r2SCAN run on tetragonal LaAu2Ge2 in I4/mmm, no. 139 finished: reflectance (450 nm) = 52 %, reflectance (550 nm) = 54 %, reflectance (633 nm) = 51 %, reflectance (650 nm) = 51 %
r2SCAN run on cubic AgCo2Se4 in Fd-3m, no. 227 finished: reflectance (450 nm) = 42 %, reflectance (550 nm) = 44 %, reflectance (633 nm) = 45 %, reflectance (650 nm) = 44 %
r2SCAN run on LaNiAuSn2 in P4/nmm finished: reflectance (450 nm) = 43 %, reflectance (550 nm) = 51 %, reflectance (633 nm) = 50 %, reflectance (650 nm) = 51 %
r2SCAN run on cubic Zr6Pt7Ga16 in Fm-3m, no. 225 finished: reflectance (450 nm) = 51 %, reflectance (550 nm) = 48 %, reflectance (633 nm) = 54 %, reflectance (650 nm) = 53 %
r2SCAN run on HfRhPt2 in P4/mmm finished: reflectance (450 nm) = 57 %, reflectance (550 nm) = 48 %, reflectance (633 nm) = 53 %, reflectance (650 nm) = 53 %
r2SCAN run on ThCr2Si2-type KNi2Se2 in I4/mmm finished: reflectance (450 nm) = 40 %, reflectance (550 nm) = 30 %, reflectance (633 nm) = 25 %, reflectance (650 nm) = 25 %
r2SCAN run on tetragonal Ti2PdPt2 in P4/mbm, no. 127 finished: reflectance (450 nm) = 48 %, reflectance (550 nm) = 53 %, reflectance (633 nm) = 52 %, reflectance (650 nm) = 51 %
r2SCAN run on BaNiGe in Pnma finished: reflectance (450 nm) = 35 %, reflectance (550 nm) = 41 %, reflectance (633 nm) = 45 %, reflectance (650 nm) = 45 %
r2SCAN run on hexagonal Y3NiGa5 in P-62m, no. 189 finished: reflectance (450 nm) = 54 %, reflectance (550 nm) = 50 %, reflectance (633 nm) = 57 %, reflectance (650 nm) = 56 %
r2SCAN run on orthorhombic Pd2B in Pnnm, no. 58 finished: reflectance (450 nm) = 44 %, reflectance (550 nm) = 42 %, reflectance (633 nm) = 39 %, reflectance (650 nm) = 41 %
r2SCAN run on tetragonal CaNiZnGe2 in I-4m2, no. 119 finished: reflectance (450 nm) = 52 %, reflectance (550 nm) = 40 %, reflectance (633 nm) = 36 %, reflectance (650 nm) = 36 %
r²SCAN+rVV10 run on monoclinic Sr6RhPd in C2/m, no. 12 finished: reflectance (450 nm) = 43 %, reflectance (550 nm) = 58 %, reflectance (633 nm) = 59 %, reflectance (650 nm) = 58 %
r2SCAN run on tetragonal Sc2MgNi3 in P4/mmm, no. 123 finished: reflectance (450 nm) = 39 %, reflectance (550 nm) = 40 %, reflectance (633 nm) = 48 %, reflectance (650 nm) = 50 %
r2SCAN run on hexagonal Nb4GaGeC2 in P-6m2, no. 187 finished: reflectance (450 nm) = 51 %, reflectance (550 nm) = 47 %, reflectance (633 nm) = 49 %, reflectance (650 nm) = 50 %
r2SCAN run on monoclinic CaNiIn in C2/m, no. 12 finished: reflectance (450 nm) = 48 %, reflectance (550 nm) = 53 %, reflectance (633 nm) = 58 %, reflectance (650 nm) = 59 %
r2SCAN run on orthorhombic CaIn in Cmmm, no. 65 finished: reflectance (450 nm) = 57 %, reflectance (550 nm) = 56 %, reflectance (633 nm) = 62 %, reflectance (650 nm) = 63 %
r2SCAN run on tetragonal SrRhZn2Ga in P4/mmm, no. 123 finished: reflectance (450 nm) = 47 %, reflectance (550 nm) = 40 %, reflectance (633 nm) = 39 %, reflectance (650 nm) = 39 %
r2SCAN run on tetragonal Mn4Co3Rh in I4/mmm, no. 139 finished: reflectance (450 nm) = 56 %, reflectance (550 nm) = 49 %, reflectance (633 nm) = 45 %, reflectance (650 nm) = 44 %
r2SCAN run on tetragonal CaRhPN in P4/nmm, no. 129 finished: reflectance (450 nm) = 27 %, reflectance (550 nm) = 25 %, reflectance (633 nm) = 20 %, reflectance (650 nm) = 21 %
r2SCAN run on monoclinic Zr8Co2C in C2/m, no. 12 finished: reflectance (450 nm) = 51 %, reflectance (550 nm) = 53 %, reflectance (633 nm) = 55 %, reflectance (650 nm) = 56 %
r2SCAN run on orthorhombic Pt2AuZn6 in Immm, no. 71 finished: reflectance (450 nm) = 66 %, reflectance (550 nm) = 75 %, reflectance (633 nm) = 76 %, reflectance (650 nm) = 76 %
r2SCAN run on VFeRuAl in F-43m finished: reflectance (450 nm) = 69 %, reflectance (550 nm) = 69 %, reflectance (633 nm) = 65 %, reflectance (650 nm) = 64 %
r2SCAN run on CrNiIr2 in I4/mmm finished: reflectance (450 nm) = 67 %, reflectance (550 nm) = 63 %, reflectance (633 nm) = 63 %, reflectance (650 nm) = 63 %
r2SCAN run on orthorhombic ScPdAl3 in Pnma, no. 62 finished: reflectance (450 nm) = 54 %, reflectance (550 nm) = 51 %, reflectance (633 nm) = 54 %, reflectance (650 nm) = 55 %